r2SCAN+rVV10//rev-vdW-DF2 run on BBB* dissociation to B2* + B* on the CoSi(100) surface exposing both Co and Si (remark: not checked against measurements; the surface itself rearranges; an adsorbed atom has sunk below the surface; the slab's lower magnetic state isn't used) finished: reaction energy (each species adsorbed separately) = 0.28 eV
PBE0-D3(BJ) on r2SCAN+rVV10 geometries run on amorphous phase of LaAlO3, reaction La-O + NH3 → La-NH2 + H-O of one molecule with one La-O bond, breaking one 2.28 Å bond, chosen for its low saddle-point energy, between an attacked La with 6 O ligands and a leaving O linking 3 La at 103° and 114° to the bond (remark: the same calculation in r2SCAN+rVV10 missed its lab check on reaction energies; a learned potential made the glass; other bonds change too; the search is unsure in glasses with a metal; the attacked bond doesn't fully break) finished: reaction energy (from the free gas and the empty glass, negative if favourable) = -0.62 eV